{"formula": "Pd-In compound Pd₃In", "sg": "#194", "case": "(0001) slab, 20.4 Å film", "xc": "rev-vdW-DF2", "remark": "doubtful: it includes the strain energy of another functional's geometry", "surface energy σ [J/m^2]": 1.43}
{"formula": "Ta-W compound Ta₈W", "sg": "#139", "case": "(100) slab, 9.8 Å film", "xc": "DFT (PBEsol)", "density of states N(E) averaged over approximately EF ± 0.2 eV [states/eV per atom]": 0.909}
{"formula": "H₆K₂Si", "sg": "#164", "xc": "hybrid DFT (HSE06)", "atomic volume [Å³/atom]": 12.6}
{"formula": "ordered AgGaS₀.₅Se₁.₅", "sg": "#1", "xc": "DFT (r2SCAN)", "ΔEf [eV atom⁻¹]": -0.42}
{"formula": "CoNi₅S₈ (cobalt nickel sulfide)", "sg": "#216", "case": "substitutional selenium impurity at the sulfur site (next to 4 Ni), 6.25% Se", "xc": "DFT (LDA)", "density of states N(E) averaged over approximately EF ± 0.4 eV [states/eV per atom]": 0.615}
{"formula": "Ca₂OsInO₆ (calcium osmium indium oxide)", "sg": "#14", "case": "substitutional gallium impurity at the indium site, 1 in 4", "xc": "DFT (PBEsol)", "remark": "not the ground state", "substitution energy E_sub [eV]": -0.55}
{"formula": "Fe₂O₇P₂", "sg": "#12", "case": "(010) slab, 4.0 Å film", "xc": "optPBE-vdW", "conduction band minimum below the vacuum level [eV]": 4.58}
{"formula": "ordered In₀.₅Al₀.₅Se", "sg": "#9", "case": "(010) slab, 13.0 Å film", "xc": "HISS", "theoretical band gap [eV]": 1.87}
{"formula": "CsCuZnSe2", "sg": "Cmme", "case": "neutral Zn vacancy, 30-atom cell", "xc": "hybrid DFT (HSE06)", "remark": "doubtful: the run may have ended in a false, metastable or unconverged electronic or spin state", "theoretical maximum bandgap in the neighbourhood of the Fermi energy [eV]": 1.980, "theoretical HOMO-LUMO energy gap ΔEHL [eV]": 0.660}
{"formula": "MnNiN₂ (manganese nickel nitride)", "sg": "#122", "case": "(110) slab, 7.5 Å film", "xc": "r2SCAN+rVV10", "theoretical band gap [eV]": 0.00}
{"formula": "V-Ir compound VIr₈", "case": "(110)-oriented film, about 11 Å thick ({100} on the underlying cubic axes)", "xc": "DFT (PBEsol)", "density of states N(E) averaged over approximately EF ± 0.2 eV [states/eV per atom]": 1.102}
{"formula": "V2MoFe", "sg": "P4/mmm", "case": "neutral V-on-Fe antisite, 32-atom cell, from the pure elements", "xc": "DFT (r2SCAN)", "defect formation enthalpy ΔHf [eV]": -0.41}
{"formula": "YScSe₂ (yttrium scandium selenide)", "sg": "#160", "case": "neutral yttrium-site vacancy, 28-atom cell", "xc": "hybrid DFT (HSE06)", "density of states N(E) averaged over approximately EF ± 0.4 eV [states/eV per atom]": 0.308}
{"formula": "Ag-Al-Cd compound Ag₁₀AlCd", "sg": "#12", "xc": "MACE-MPA-0 (machine-learned potential)", "polycrystalline shear modulus in the Voigt-Reuss-Hill approximation [GPa]": 22.51, "aggregate Young's modulus Y (VRH) [GPa]": 61.67, "maximum zone-centre phonon frequency ω_max of the modelled cell [1/cm]": 168.7, "formation energy referenced to the C2/m phases of Ag₅Al and Ag₅Cd [meV atom⁻¹]": -1.226, "Poisson's ratio from the Hill-averaged bulk and shear moduli": 0.370, "vL (polycrystal) [km s⁻¹]": 3.410}
{"formula": "Li₅CuO₄ (lithium copper oxide)", "sg": "#2", "case": "(100) slab, 9.9 Å film", "xc": "SevenNet-0 (machine-learned potential)", "surface energy σ [J/m^2]": 0.49}
{"formula": "ordered MoSSe₀.₅Te₀.₅", "sg": "#12", "case": "two-dimensional structure, 3 layers", "xc": "HSE06+D3", "theoretical band gap [eV]": 1.41}